First-principles data

## Ag<sub>2</sub>AlCaS<sub>4</sub> [I-42m, #121]
DFT-HSE06 results
remark: doubtful: the average over energy may be far from the value at the Fermi level itself, and can even change the other way
DOS within ~0.2 eV of E<sub>F</sub>: 0.285 states/eV per atom

## BaIr2Ru [R3m], on the lattice of BaIr2Ni
HISS results
DOS within ~0.2 eV of E<sub>F</sub>: 0.785 states/eV per atom
Fermi velocity averaged over the Fermi surface: 3.763 10⁵ m/s

## Mo2IrSi3 [P4/mmm], +3% biaxial strain in the (110) plane, other dimensions held
LDA (VWN) results
DOS within ~0.2 eV of E<sub>F</sub>: 0.684 states/eV per atom

## Ru<sub>4</sub>Si<sub>3</sub>Zr [P4/mmm, #123], at the lattice parameters of ZrRu<sub>4</sub>Al<sub>3</sub>
DFT-HSE06 results
DOS within ~0.2 eV of E<sub>F</sub>: 0.079 states/eV per atom

## AlW<sub>3</sub>Zr<sub>2</sub> [R-3m, #166]
LDA+SOC results
DOS within ~0.2 eV of E<sub>F</sub>: 0.923 states/eV per atom

## FePb<sub>2</sub> [P4<sub>2</sub>/mnm, #136]
DFT-r2SCAN results
remark: not the ground state
DOS within ~0.2 eV of E<sub>F</sub>: 0.506 states/eV per atom
DOS spin polarization near E<sub>F</sub>: -14.98 %
highest spin magnetic moment among all atomic sites: 2.861 Bohr magnetons

## Ta<sub>6</sub>TiV [P4/mmm, #123]
DFT-r2SCAN results
DOS within ~0.2 eV of E<sub>F</sub>: 1.518 states/eV per atom

## CoNiPt<sub>2</sub> [P2/m, #10], (001) biaxial strain, ε = +2.4%
DFT-r2SCAN results
DOS within ~0.2 eV of E<sub>F</sub>: 0.537 states/eV per atom
Fermi velocity averaged over the Fermi surface: 4.950 10⁵ m/s
DOS spin polarization near E<sub>F</sub>: -35.86 %
highest spin magnetic moment among all atomic sites: 2.132 Bohr magnetons
energy difference ΔE with respect to the unstrained lattice: 19.53 meV per atom
mean in-plane stress (negative in compression): 9.230 GPa

## C<sub>4</sub>Mo<sub>2</sub>SiZr [P3m1, #156]
DFT-r2SCAN results
DOS within ~0.2 eV of E<sub>F</sub>: 0.322 states/eV per atom

## V5Ni [Cmmm], at 4.5 GPa
N12 results
DOS within ~0.2 eV of E<sub>F</sub>: 1.249 states/eV per atom

## CaPt<sub>2</sub>Y [Amm2, #38]
WC results
DOS within ~0.2 eV of E<sub>F</sub>: 0.438 states/eV per atom
Fermi velocity averaged over the Fermi surface: 5.194 10⁵ m/s

## CrIr<sub>3</sub> [Pm-3m, #221], uniaxially strained by +3% along [111], zero transverse strain
DFT-PBEsol results
DOS within ~0.2 eV of E<sub>F</sub>: 0.741 states/eV per atom
Fermi velocity averaged over the Fermi surface: 5.456 10⁵ m/s
DOS spin polarization near E<sub>F</sub>: 41.39 %
highest spin magnetic moment among all atomic sites: 1.725 Bohr magnetons
energy difference ΔE with respect to the unstrained lattice: 25.89 meV per atom
uniaxial tensile stress (negative in compression): 19.57 GPa